Calculated properties

Th2COF2 (R3m, no. 160) by hybrid DFT (HSE06) -> calculated bandgap 2.89 eV
RbHgAuSe2 (Pccm, no. 49) by r²SCAN+rVV10 -> CBM effective mass 0.45 m_e